First-principles data

r²SCAN+rVV10 run on 6-cation-layer CeO2(100) slab (fluorite, Fm-3m) in vacuum, 29 Å² surface cell, 1 NH3 added to each of the top and bottom faces (remark: not checked against measurements) finished: σ_surf along the 5.43 Å cell vector (tension-positive convention) = -0.88 N/m, surface stress perpendicular to the 5.43 Å cell edge (tensile positive) = -0.89 N/m, absolute in-plane shear surface stress parallel to the 5.43 Å cell edge = 0.54 N/m